Calculated properties

hydroxylated monoclinic HfO2(-111), with 2.3 terminal OH and 2.3 bridging OH per nm², one impact of a neutral 25 eV Ar atom, incident along the normal, aimed at a point 0.1 Å from the highest Hf atom, on a line that passes 1.78 Å from O 0.7 Å below the top and 0.10 Å from Hf 1.7 Å below the top, slab at 0 K, depths below the host's highest atom, negative above it | r2SCAN molecular dynamics (remark: the total energy wasn't well conserved; one trajectory, not a mean) | potential energy gained by the system at time 1.2 fs: -0.03 eV | potential energy gained by the system at time 7.1 fs: -0.04 eV | potential energy gained by the system at time 13 fs: 0.10 eV | potential energy gained by the system at time 18.9 fs: 1.13 eV | potential energy gained by the system at time 26.2 fs: 11.03 eV | potential energy gained by the system at time 30.2 fs: 20.35 eV